Calculations on Ta₂Ni₉Cu (#123) with r2SCAN meta-GGA yield a universal anisotropy of 0.82.
Calculations on LaScAs (#129) with r2SCAN+rVV10 yield a universal anisotropy of 0.05.
Calculations on SrMg₈Ir₄ (#139) with r2SCAN meta-GGA yield a universal anisotropy of 0.56.
Calculations on Co₁₀SnB₃ (#225) with r2SCAN meta-GGA yield a universal anisotropy of 0.33.
With r2SCAN meta-GGA, we obtain for Pd₃Pt₅ (#123) a universal anisotropy of 0.81.
Calculations on Ca6Ga2NF (Fm-3m) with r2SCAN meta-GGA yield a universal anisotropy of 1.0.
Calculations on AgGe3Te4 (Pm) with r2SCAN+rVV10 yield a universal anisotropy of 2.1.
Calculations on Ti₆NbMo₂ (#164) with r2SCAN meta-GGA yield a universal anisotropy of 0.62.
With r2SCAN meta-GGA, we obtain for Y₆GaSi₂ (#71) a universal anisotropy of 0.09.
Calculations on CoAl2 (I4/mmm) with r2SCAN meta-GGA yield a universal anisotropy of 2.1.
With r2SCAN meta-GGA, we obtain for V₄CrFe (#123) a universal anisotropy of 0.37.
Calculations on Pd6In2B (P4/mmm) with r2SCAN meta-GGA yield a universal anisotropy of 1.9.